Computed values

r2SCAN+rVV10 run on hydroxylated monoclinic ZrO2(-111) with 4.5×10¹⁴ cm⁻² bridging OH groups, reaction O-H* + MoO2Cl2 → O-MoO2Cl* + HCl (first ligand exchange), 1.33 nm² slab cell finished: length of the newly formed Mo-O bond in the product = 1.78 Å